Within ωB97X-D3(BJ), the reactant complex of the gas-phase ligand exchange GaF3 + SiCl4 → GaClF2 + SiCl3F (singlet) is found to have a r_Si–F (bond formed during the reaction) of 3.30 Å and a Mayer bond order of the Si–F bond formed in the reaction of 0.02.